Simulation summary

| Compound | Symmetry | Theory | Result |
|---|---|---|---|
| Hg2B12H12 | P21/c | r²SCAN | average Hg Bader charge 0.54 e; average B Bader charge 0.51 e; average H Bader charge -0.60 e |
| AgIrF6 | R-3 | r²SCAN | electron effective mass in the ab plane 11 m_0; electron effective mass along the c axis 9.7 m_0 |
| BaIrAl3 | Imma | r²SCAN | bare plasma frequency ω_pl 1.69 eV; Fermi-surface rms average of v_F 3.30 ×10⁵ m/s; resistivity–mean free path product (ρλ) 61.5 ×10⁻¹⁶ Ω m²; lowest free-carrier plasma energy 1.63 eV; ħω_p (max) 1.78 eV; product of resistivity and electron mean free path along the most favourable axis 58.6 ×10⁻¹⁶ Ω m² |
| CuMn2Te4 | Fd-3m | r²SCAN+rVV10 | magnetic moment per atom 1.02 Bohr magnetons per atom |
| CaRh2GeSi | I4mm | r²SCAN | unscreened free-electron (Drude) plasma energy 4.47 eV; smallest principal Drude plasma energy ħω_p 3.99 eV; energy of the lowest plasmon mode 14.64 eV; fraction of incident sunlight absorbed by an opaque specimen 46 %; T_vis of a 10 nm film 31 %; spectral extent of optical hyperbolicity 0.00 eV |
| Ti2FeCu | Fm-3m | r²SCAN | volume magnetization μ_0M 0.082 T; spin polarisation at the Fermi level 7 % |
| La3NiC4 | C2/m | r²SCAN | elastic constant C46 10.4 GPa |
| TlPb2CeBr8 | P2/m | r²SCAN+U | conduction-band effective mass along the [101] axis 9.6 m_0; electron m* at 4° relative to [10−1] 40 m_0 |